crystal; system; method; remark; adsorption energy before reaction (negative if bound) [eV]; reaction energy (from the separated reactants to the separated products) [eV]; reaction energy (from the separated reactants to the separated products, at the best site found) [eV]; reaction energy (from the separated reactants to the adsorbed products, before desorption) [eV]; desorption energy of the gaseous product [eV]
α-cristobalite SiO2(101) with 4.9 single silanols per nm²; "reaction O-Ni(acac)* + HCOOH → O-Ni(O2CH)* + Hacac (co-reactant's ligand exchange; following O-H* + Ni(acac)2 → O-Ni(acac)* + Hacac; the grafted Ni is bonded to one O and one OH of the surface), 1.63 nm² cell"; r2SCAN+rVV10; not checked against measurements; -1.31; 0.76; 0.52; -0.43; 1.19